{"compound": "amorphous SiO2 surface with an OH density of 4.1 nm⁻²", "system": "bis(ethylcyclopentadienyl)ruthenium adsorbed on a full inhibitor layer of octylphosphonic acid (bound by OctPO3H2 + OH* → PC8H18O3* + H2O; 4.1 per nm²), surface cell area 1.45 nm², p = 10 Pa", "method": "transition-state theory on ωB97M-V//r²SCAN+rVV10", "remark": "not checked against measurements; one patch of a glass that a learned potential made; the slab has a lower form; with estimated vibrations", "log₁₀ of the equilibrium fractional surface coverage of the undissociated molecule at 250 °C, reactions excluded": -8.2}
{"compound": "Si(100)-(2×1), with one Cl on each dimer atom", "system": "bis(cyclopentadienyl)ruthenium adsorbed, 1.18 nm² cell, gas at 10 Pa", "method": "transition-state theory on rev-vdW-DF2//r²SCAN+rVV10", "remark": "not checked against measurements", "log₁₀ of the equilibrium fractional surface coverage of the undissociated molecule at 250 °C, reactions excluded": -8.6}
{"compound": "pristine Ru(0001)", "system": "TiBr4 adsorbed on a full inhibitor layer of aniline (bound by aniline → C6H6N* + ½ H2; 1.9 per nm²), less one molecule per cell,, surface cell area 1.57 nm², p = 10 Pa", "method": "transition-state theory on r²SCAN+rVV10", "remark": "not checked against measurements; a better pose may have been missed; with estimated vibrations", "log₁₀ of the equilibrium fractional surface coverage of the undissociated molecule at 400 °C, reactions excluded": -3.6}
{"compound": "pristine Mo(110)", "system": "(cyclopentadienyl)indium adsorbed on a full inhibitor layer of aniline (bound by aniline → C6H6N* + ½ H2; 2.6 per nm²), surface cell area 1.54 nm², p = 10 Pa", "method": "transition-state theory on rev-vdW-DF2//r²SCAN+rVV10", "remark": "not checked against measurements; with estimated vibrations", "log₁₀ of the equilibrium fractional surface coverage of the undissociated molecule at 250 °C, reactions excluded": -8.2}
{"compound": "clean TiN(100)", "system": "MoO2Cl2 adsorbed on a full inhibitor layer of iodoethane (bound by EtI → C2H5* + I*; 1.7 per nm²), less one molecule per cell,, surface cell area 1.78 nm², p = 10 Pa", "method": "transition-state theory on r²SCAN+rVV10", "remark": "not checked against measurements; its electronic state is in doubt; the inhibitors move aside, over an unknown barrier; with estimated vibrations", "log₁₀ of the equilibrium fractional surface coverage of the undissociated molecule at 400 °C, reactions excluded": 0.0}
{"compound": "amorphous InGaZnO4 with 6.9 OH per nm²", "system": "tetrakis(tert-butoxo)hafnium adsorbed, 2.33 nm² cell, gas at 10 Pa", "method": "transition-state theory on r²SCAN+rVV10", "remark": "not checked against measurements; includes a rearrangement of the surface; one patch of a glass that a learned potential made; the adsorbed molecule has a nearly broken bond; the slab has a lower form", "log₁₀ of the equilibrium fractional surface coverage of the undissociated molecule at 250 °C, reactions excluded": 0.0}
{"compound": "amorphous HfO2 surface with an OH density of 6.7 nm⁻²", "system": "tetrakis(dimethylamido)hafnium adsorbed on a full inhibitor layer of p-toluidine (bound by toluidine + OH* → C7H8N* + H2O; 4.2 per nm²), less one molecule per cell,, surface cell area 1.19 nm², p = 10 Pa", "method": "transition-state theory on ωB97M-V//r²SCAN+rVV10", "remark": "not checked against measurements; one patch of a glass that a learned potential made; with estimated vibrations", "log₁₀ of the equilibrium fractional surface coverage of the undissociated molecule at 250 °C, reactions excluded": -5.3}
{"compound": "amorphous MoO3 surface bearing 4.1 OH groups per square nanometer, a model of the native oxide on Mo metal", "system": "HfCl4 adsorbed on a full inhibitor layer of bis(dimethylamino)dimethylsilane (bound by SiMe2(NMe2)2 + H* → SiC4H12N* + C2H7N; 2.0 per nm²), less one molecule per cell,, surface cell area 1.46 nm², p = 10 Pa", "method": "transition-state theory on rev-vdW-DF2//r²SCAN+rVV10", "remark": "not checked against measurements; one patch of a glass that a learned potential made; with estimated vibrations", "log₁₀ of the equilibrium fractional surface coverage of the undissociated molecule at 250 °C, reactions excluded": -3.9}
{"compound": "pristine Cu(100)", "system": "HfCl4 adsorbed on a full inhibitor layer of butanethiol (bound by BuSH → C4H9S* + ½ H2; 5.9 per nm²), less one molecule per cell,, surface cell area 1.01 nm², p = 10 Pa", "method": "transition-state theory on r²SCAN+rVV10", "remark": "not checked against measurements; the adsorbed precursor has a lower state, perhaps behind a barrier; the reference layer relaxed to a lower form; with estimated vibrations", "log₁₀ of the equilibrium fractional surface coverage of the undissociated molecule at 250 °C, reactions excluded": -9.2}
{"compound": "pristine Co(0001)", "system": "(2,4-dimethylpentadienyl)(ethylcyclopentadienyl)ruthenium adsorbed, surface cell area 0.84 nm², p = 10 Pa", "method": "transition-state theory on r²SCAN+rVV10", "remark": "a lower, reacted state exists", "log₁₀ of the equilibrium fractional surface coverage of the undissociated molecule at 250 °C, reactions excluded": -1.9}
{"compound": "amorphous Al2O3 with 7.2 OH per nm²", "system": "WCl5 adsorbed on a full inhibitor layer of bis(dimethylamino)dimethylsilane (bound by SiMe2(NMe2)2 + H* → SiC4H12N* + C2H7N; 1.8 per nm²), 1.11 nm² cell, gas at 10 Pa", "method": "transition-state theory on rev-vdW-DF2//r²SCAN+rVV10", "remark": "not checked against measurements; it binds more strongly between the inhibitors; one patch of a glass that a learned potential made; rates may be too high at low temperature; the slab has a lower form; with estimated vibrations", "log₁₀ of the equilibrium fractional surface coverage of the undissociated molecule at 400 °C, reactions excluded": -9.0}
{"compound": "amorphous Si3N4 with surface densities of 4.3 NH2 and 4.3 NH per nm²", "system": "tetrakis(dimethylamido)hafnium adsorbed on a full inhibitor layer of phenol (bound by phenol → C6H5O* + H*; 1.7 per nm²), surface cell area 1.16 nm², p = 10 Pa", "method": "transition-state theory on HSE06-D3(BJ)//r²SCAN+rVV10", "remark": "not checked against measurements; one patch of a glass that a learned potential made; the slab has a lower form; with estimated vibrations", "log₁₀ of the equilibrium fractional surface coverage of the undissociated molecule at 250 °C, reactions excluded": -4.1}
{"compound": "hydroxylated hexagonal La2O3(0001), with 10.0 OH per nm²", "system": "bis(ethylcyclopentadienyl)ruthenium adsorbed on a full inhibitor layer of aniline (bound by aniline + OH* → C6H6N* + H2O; 3.3 per nm²), 1.20 nm² cell, gas at 10 Pa", "method": "transition-state theory on ωB97M-V//r²SCAN+rVV10", "remark": "not checked against measurements; the slab has a lower form; the surface has many forms, and lower ones may exist; with estimated vibrations", "log₁₀ of the equilibrium fractional surface coverage of the undissociated molecule at 250 °C, reactions excluded": -6.4}
{"compound": "bare W(110)", "system": "HfCl4 adsorbed on a full inhibitor layer of benzoic acid (bound by PhCOOH → C7H5O2* + ½ H2; 2.0 per nm²), 1.48 nm² cell, gas at 10 Pa", "method": "transition-state theory on optB88-vdW//r²SCAN+rVV10", "remark": "not checked against measurements; the inhibitors move aside, over an unknown barrier; with estimated vibrations", "log₁₀ of the equilibrium fractional surface coverage of the undissociated molecule at 250 °C, reactions excluded": -5.9}
{"compound": "native cobalt oxide, modelled as wurtzite CoO(0001) with 5.7 bridging OH/nm²", "system": "MoO2Cl2 adsorbed on a full inhibitor layer of 3-hexyne (bound by hexyne + H* → C6H11*; 2.8 per nm²), surface cell area 1.40 nm², p = 10 Pa", "method": "transition-state theory on rev-vdW-DF2//r²SCAN+rVV10", "remark": "not checked against measurements; this method nearly closes the oxide's gap; with estimated vibrations", "log₁₀ of the equilibrium fractional surface coverage of the undissociated molecule at 400 °C, reactions excluded": -9.7}
{"compound": "bare tetragonal W2N(001), of the β-Mo2N type", "system": "HfCl4 adsorbed on a full inhibitor layer of (dimethylamino)trimethylsilane (bound by SiMe3(NMe2) → SiC5H14N* + ½ H2; 2.0 per nm²), 1.46 nm² cell, gas at 10 Pa", "method": "transition-state theory on r²SCAN+rVV10", "remark": "not checked against measurements; its electronic state is in doubt; the slab has a lower form; with estimated vibrations", "log₁₀ of the equilibrium fractional surface coverage of the undissociated molecule at 250 °C, reactions excluded": 0.0}
{"compound": "bare cubic TaN(100), distorted", "system": "pentakis(dimethylamido)tantalum adsorbed on a full inhibitor layer of bis(dimethylamino)dimethylsilane (bound by SiMe2(NMe2)2 → SiC4H12N* + C2H6N*; 1.3 per nm²), 1.54 nm² cell, gas at 10 Pa", "method": "transition-state theory on optB88-vdW//r²SCAN+rVV10", "remark": "not checked against measurements; its electronic state is in doubt; the ideal slab's distortion is peculiar to this cell; with estimated vibrations", "log₁₀ of the equilibrium fractional surface coverage of the undissociated molecule at 250 °C, reactions excluded": -6.1}
{"compound": "GaN(0001) with a mixed 3:1 OH:H2O termination, one group on every top Ga atom", "system": "MoO2Cl2 adsorbed, surface cell area 1.05 nm², p = 10 Pa", "method": "transition-state theory on rev-vdW-DF2//r²SCAN+rVV10", "remark": "not checked against measurements; includes a rearrangement of the surface; the polar slab has an unscreened field; the slab has a lower form", "log₁₀ of the equilibrium fractional surface coverage of the undissociated molecule at 250 °C, reactions excluded": -4.9}